Computed values

We ran GW (G₀W₀@r2SCAN) on a nanosheet of orthorhombic HRhS$_2$ [Pmn2$_1$] (1-layer-thick film) and found that its calculated minimum vertical band gap is 1.667 eV.
We ran MACE-MPA-0 (machine-learned potential) on tetragonal VIr$_8$ [I4/mmm] and found that its average volume per atom is 14.3 Å3/atom.
We ran HSE06 on germanium replacing silicon in tetragonal YAu$_2$Si$_2$ [I4/mmm] (1 in every 10 substituted) and found that its N(E) within ~0.4 eV of E$_F$ is 0.203 states/eV per atom.
We ran MACE-MPA-0 (machine-learned potential) on the orthorhombic NaNpCO$_5$ (100) surface [Pmn2$_1$] (film thickness 12.2 Å) and found that its surface energy σ is 0.81 J/m^2.
We ran PBEsol on a neutral vacancy on the aluminum sublattice in hexagonal Fe$_3$Al$_2$Si [P6$_3$/mmc] (cell size N$_{atoms}$ = 36) and found that its mean radial displacement of the defect's first coordination shell (positive outward) is -0.027 Å and its largest atomic shift in the host crystal is 0.287 Å.
When monoclinic Ta$_3$TeSe$_5$ [Cm] is calculated with MACE-MPA-0 (machine-learned potential) (remark: doubtful: it includes the strain energy of another functional's geometry), the ΔH$_{mix}$ relative to TaTe$_2$ (C2/m) and TaSe$_2$ (C2/m) is 2.640 meV per atom.
When As substituting for Ge in Mg3PtGa3Ge2 [P-62m] (25% As) is calculated with PBEsol, the N(E) within ~0.4 eV of E$_F$ is 0.235 states/eV per atom.
We ran r2SCAN on NbCrMo [Imma] and found that its crystallographic density D$_x$ is 8.623 g/cm^3, its average nearest-neighbor distance is 2.659 Å, its lattice parameter along the a axis is 5.021 Å, its lattice parameter b is 5.185 Å, its cell parameter along the c axis is 7.126 Å and its mean Cr–neighbor distance (6 nearest neighbors) is 2.527 Å.
When a neutral Co vacancy (site 1 of 3) in Ti6TaCo5 [Immm] (24-atom cell) is calculated with r2SCAN, the N(E) within ~0.4 eV of E$_F$ is 0.741 states/eV per atom, the spin polarisation in the vicinity of the Fermi level is 19.85 %, the net spin magnetisation per cell is 3.755 μ_B and the largest local magnetic moment (spin contribution) is 1.148 μ_B.
When a sheet of Pt3Sn2SeS9 [Cm] (1 layer) is calculated with r2SCAN (remark: doubtful: it includes the strain energy of another functional's geometry), the enthalpy of formation is -0.47 eV atom⁻¹.
When Ca3Pt4Si2 [C2/m] is calculated with r2SCAN+rVV10, the N(E) within ~0.4 eV of E$_F$ is 0.453 states/eV per atom.
When a (11-20) surface slab of Ti$_2$GaN (around 9 Å in thickness, indices relative to the ordered structure's axes, outermost Ti exchanged for Hf) is calculated with PBEsol, the N(E) within ~0.2 eV of E$_F$ is 0.581 states/eV per atom, the spin polarisation in the vicinity of the Fermi level is 4.73 % and the largest local magnetic moment (spin contribution) is 0.037 μ_B.
When cadmium replacing gold in tetragonal AuCu$_2$SbS$_4$ [I-42m] (1 in every 4 substituted) is calculated with PBEsol, the substitutional energy is -1.07 eV.
When tetragonal TiTa$_4$C$_4$ [I4/m] is calculated with PBEsol, the N(E) within ~0.4 eV of E$_F$ is 0.406 states/eV per atom.
When hexagonal CrMoPt$_6$ [P-6m2] is calculated with r2SCAN (remark: doubtful: two programs disagree under PBEsol), the enthalpy of formation is -0.27 eV atom⁻¹.
When neutral antisite zinc on the germanium sublattice in monoclinic ZnSnGe$_2$O$_7$ [C2] (cell size N$_{atoms}$ = 33) is calculated with r2SCAN (remark: doubtful: the run may have ended in a false, metastable or unconverged electronic or spin state), the calculated largest energy gap near the Fermi level is 2.440 eV and the calculated HOMO-LUMO energy gap ΔE$_{HL}$ is 0.119 eV.
We ran HSE12s on the cubic CoNiZnGe (110) surface [F-43m] (film thickness 6.0 Å) and found that its work function is 4.81 eV.
We ran MACE-MPA-0 (machine-learned potential) on trigonal Sm$_2$CN$_2$O$_2$ [P-3m1] and found that its average volume per atom is 15.1 Å3/atom.
When sulfur replacing oxygen (site 4 of 8) in monoclinic Ca$_3$LaTi$_4$O$_{12}$ [Pm] (1 in every 24 substituted) is calculated with r2SCAN, the substitutional energy is 4.55 eV.
When monoclinic Ca$_2$Ir$_2$RuAu [C2/m] is calculated with r2SCAN+rVV10, the N(E) within ~0.4 eV of E$_F$ is 0.785 states/eV per atom.
We ran EV93 on cubic ScCu$_6$O$_8$ [Fm-3m] and found that its N(E) within ~0.4 eV of E$_F$ is 0.433 states/eV per atom.
When the (10-10) surface of LaScPt2Ge2 [P-3m1] (7.6 Å film) is calculated with PBEsol, the N(E) within ~0.2 eV of E$_F$ is 0.700 states/eV per atom.
When rhombohedral MgPd$_6$Ga$_8$ [R-3] is calculated with SevenNet-l3i5 (machine-learned potential), the C$_{44}$ is 11.57 GPa, the polycrystalline Poisson's ratio ν (Hill average) is 0.418, the speed of sound (longitudinal, polycrystalline) is 3.926 km/s, the transverse wave speed c$_T$ in a polycrystalline solid is 1.473 km/s and the Debye temperature from elastic constants is 193.2 K.
We ran optB88-vdW on a neutral vacancy on the aluminum sublattice in rhombohedral InAlAsSb [R3m] (cell size N$_{atoms}$ = 28) (remark: doubtful) and found that its net spin magnetisation per cell is 0.001 μ_B and its largest local magnetic moment (spin contribution) is 0.000 μ_B.
We ran MACE-MPA-0 (machine-learned potential) on antimony replacing bismuth in rhombohedral Ba$_3$BiO [R-3m] (1 in every 7 substituted) and found that its substitutional energy is -0.13 eV.
When a (11-20) surface slab of KIrS$_2$ (thickness t ≈ 11 Å (ordered-cell indices)) is calculated with PBEsol, the electron affinity (EA) is 3.00 eV.
When chromium replacing titanium in hexagonal titanium diboride (12.5% Cr-doped) is calculated with PBEsol+DMFT, the largest long-lived d-shell local moment in the paramagnetic state is 0.531 μ_B and the maximum equal-time d-shell moment is 2.007 μ_B.
When Mg2Hg3Zn2SbTe6 [P1] (close pair) is calculated with optB88-vdW, the calculated HOMO-LUMO energy gap ΔE$_{HL}$ is 0.000 eV.
When a neutral B interstitial in Sc2AlSi2 [P4/mbm] (30-atom cell, from the pure elements) is calculated with rVV10 (remark: doubtful: it includes the strain energy of another functional's geometry), the formation enthalpy is 1.07 eV.
We ran r2SCAN+D3(BJ)-ATM on the monoclinic Rb$_2$AgCl$_7$ (010) surface [C2/m] (film thickness 6.9 Å) and found that its surface energy σ is 0.20 J/m^2.
When the cubic MnRuCoGa (110) surface [F-43m] (film thickness 8.2 Å) is calculated with HSE06, the N(E) within ~0.2 eV of E$_F$ is 0.355 states/eV per atom, the spin polarisation in the vicinity of the Fermi level is -14.56 % and the largest local magnetic moment (spin contribution) is 4.132 μ_B.
We ran r2SCAN+D3(BJ)-ATM on the monoclinic KAs$_2$ (110) surface [C2/m] (film thickness 13.7 Å) and found that its calculated energy band gap is 0.74 eV.